DFT results

compound	space group	system	theory	result
orthorhombic NbSi	Cmcm, No. 63	(001)-oriented surface, top layer a half layer of NbSi, then NbSi	r²SCAN	work function Φ 4.18 eV
Sr2Ir	Fm-3m	(110) surface, ending in half a plane of Sr2Ir over Sr2Ir	r²SCAN	direction-averaged surface stress (tensile positive) 1.1 N/m